Calculated properties

compound & symmetry & theory & result \\
\hline
MgCd2Zn3S6 & P31m & MACE-MPA-0 (machine-learned potential) & shear modulus (Hill average) 22.69 GPa; Young's modulus (Hill average) 60.36 GPa; highest zone-centre vibration of the computed cell 341.4 cm⁻¹; energy of mixing from MgZnS2 and CdZnS2 in the P3m1 structure -0.804 meV/atom; Poisson's ratio (Hill average) 0.330; longitudinal speed of sound in a polycrystal 4.791 km/s \\
MoTa$_5$ & C2/m & PET-OMat-S (machine-learned potential) & shear modulus (Hill average) 41.46 GPa; Young's modulus (Hill average) 116.1 GPa; Poisson's ratio (Hill average) 0.400; longitudinal speed of sound in a polycrystal 4.002 km/s; transverse speed of sound in a polycrystal 1.633 km/s; elastic Debye temperature 210.7 K \\